SnIr2S5 (No. 10), Mössbauer signal from 193Ir nuclei by r2SCAN+rVV10 => ⟨δ⟩ relative to Ir metal -0.43 mm/s